Task: estimate the rev-vdW-DF2 result for a neutral H interstitial in CuSbSnS4 (Imma) (28-atom cell, from the pure elements) (remark: doubtful: it includes the strain energy of another functional's geometry).
Answer: formation enthalpy 0.39 eV

Task: estimate the DFT-r2SCAN result for a neutral Li-on-Os antisite in double perovskite Ba2LiOsO6 (supercell size: 40 atoms, reference: pure elements) (remark: doubtful: two programs disagree under PBEsol).
Answer: formation enthalpy 7.60 eV

Task: estimate the DFT-r2SCAN result for a neutral V vacancy (site 3 of 4) in ZrTa3V8 (P3m1) (36-atom cell, from the pure elements).
Answer: formation enthalpy 2.53 eV

Q: What does DFT-PBEsol give for a neutral In-on-Ag antisite in La2AgIn3 (P3m1) (supercell size: 36 atoms, reference: pure elements)?
A: The formation enthalpy is -0.24 eV.

Q: What does PET-MAD-S 1.6 (machine-learned potential) give for a neutral Cu vacancy (site 3 of 3) in Cu3Zn (C2/m) (32-atom cell, Zn-rich growth conditions)?
A: The formation enthalpy is 0.87 eV.

Q: What does rev-vdW-DF2 give for a neutral Sn vacancy in Mg7InSn2 (I4/mmm) (supercell size: 30 atoms, reference: pure elements) (remark: doubtful: it includes the strain energy of another functional's geometry)?
A: The formation enthalpy is 1.62 eV.

Task: estimate the WC result for a neutral P-on-As antisite in GaAl3P2As2 (Cmm2) (supercell size: 32 atoms, reference: pure elements) (remark: doubtful: it includes the strain energy of another functional's geometry).
Answer: formation enthalpy -0.29 eV

Q: What does SevenNet-l3i5 (machine-learned potential) give for a neutral O vacancy (site 3 of 4) in Mg6CdZnO8 (C2/m) (supercell size: 32 atoms, reference: pure elements)?
A: The formation enthalpy is 4.26 eV.

Task: estimate the r²SCAN+rVV10 result for the neutral H interstitial in Fe3Co7Pd2 (Pmmm) (supercell size: 36 atoms, reference: pure elements) (remark: doubtful: it includes the strain energy of another functional's geometry).
Answer: formation enthalpy 0.20 eV

Q: What does DFT-r2SCAN give for a neutral Bi-on-Nb antisite in Bi3NbO7 (C2221) (44-atom cell, from the pure elements) (remark: doubtful)?
A: The formation enthalpy is 7.34 eV.

Task: estimate the DFT-r2SCAN result for the neutral Li interstitial in Ge5Si (R32) (48-atom cell, Ge-rich growth conditions).
Answer: formation enthalpy 0.26 eV

Task: estimate the PET-OMat-S (machine-learned potential) result for a neutral Fe vacancy (13-fold site) in Fe6Ge2P (P-62m) (supercell size: 27 atoms, reference: pure elements).
Answer: formation enthalpy 0.58 eV